B3PW91 run on Pb3S2Te [Immm] finished: calculated VBM–CBM gap = 1.1 eV
AM05 run on orthorhombic Si2CGe [Pmc2_1] finished: calculated VBM–CBM gap = 0.0 eV
rev-vdW-DF2 run on triclinic PdS6Br2 [P-1] finished: calculated VBM–CBM gap = 0.9 eV
PBEsol+DMFT run on tetragonal FeGaO4 [I4_1md], (001) in-plane biaxial strain of +1.6%, no out-of-plane cell relaxation finished: calculated VBM–CBM gap = 1.0 eV
HSE run on orthorhombic Fe5Co6In [Immm], (001) in-plane biaxial strain of -0.8% finished: calculated VBM–CBM gap = 0.0 eV
LDA (VWN) run on hexagonal Ta4AuC2As [P-6m2], (0001) in-plane biaxial strain of +1.6% finished: calculated VBM–CBM gap = 0.0 eV
HSE run on Cu4Zn3 [Immm], at 2.5 GPa finished: calculated VBM–CBM gap = 0.0 eV
DD-r²SCANH run on monoclinic SrAg2Se2 [C2/c] finished: calculated VBM–CBM gap = 1.6 eV
HSE06+D3(BJ) run on monoclinic C10H2I2O2S2 [P2_1/c], P = 4.5 GPa finished: calculated VBM–CBM gap = 0.9 eV
r²SCAN+D3(BJ) run on triclinic C12H8N2Te4 [P-1], P = 1 GPa finished: calculated VBM–CBM gap = 0.0 eV
GLLB-SC run on MgCd5Te6 [C222] finished: calculated VBM–CBM gap = 1.8 eV
HSE run on tetragonal YPt2P2 [P4/nmm] finished: calculated VBM–CBM gap = 0.0 eV
HSE run on tetragonal ordered Cd0.25Hg0.75Te [I-42m], (100) in-plane biaxial strain of -2% finished: calculated VBM–CBM gap = 0.3 eV
HSE run on orthorhombic Lu2SSe2 [Immm], -2% strain applied along the [001] axis finished: calculated VBM–CBM gap = 1.8 eV
HSE run on triclinic CuMoSe4 [P-1] finished: calculated VBM–CBM gap = 0.0 eV
HSE06+D3 run on C6H16CoN10O8 [P-1], +1.2% biaxial strain in the (001) plane finished: calculated VBM–CBM gap = 5.1 eV
HSE06+D3(BJ) run on triclinic C2H8ClNOPb [P-1] finished: calculated VBM–CBM gap = 3.5 eV
HSE run on tetragonal ordered W0.6Mo0.4Ru [P4/mmm] finished: calculated VBM–CBM gap = 0.0 eV
r²SCAN run on AuPd3 [Cmmm] finished: calculated VBM–CBM gap = 0.0 eV
vdW-DF-cx run on orthorhombic InGeTe4 [Cmc2_1], P = 1.5 GPa finished: calculated VBM–CBM gap = 0.0 eV
SCAN+rVV10 run on monoclinic ordered Zr0.75Ti0.25Te2 [C2/m] finished: calculated VBM–CBM gap = 0.0 eV
GGA-PBEsol run on SnPb4S2Te3 [I4mm] (remark: doubtful: the gap is so narrow that the bands may be crossed or inverted) finished: calculated VBM–CBM gap = 0.1 eV
r²SCAN-L run on C54 TiGe2 [Fddd], +3% strain applied along the [100] axis finished: calculated VBM–CBM gap = 0.0 eV; vs lab value: unstrained TiGe2 (Fddd): band gap = 0 eV (metallic, no gap)
HSE run on trigonal MgCd3Zn2S6 [P3m1] finished: calculated VBM–CBM gap = 2.5 eV